Computed values

Q: What does PBEsol give for the amorphous phase of Ru₂₄Ta₃₆C₄₀ (melt-and-quench method) (remark: some light atoms bonded to each other; one sample is partly crystalline; a learned potential made the glass)?
A: The shortest distance from Ru to the nearest Ru is 2.48 Å, the shortest distance from Ru to the nearest Ta is 2.45 Å, the shortest distance from Ru to the nearest C is 1.91 Å, the shortest distance from Ta to the nearest Ta is 2.73 Å, the shortest distance from Ta to the nearest C is 2.04 Å and the shortest distance from C to the nearest C is 1.41 Å.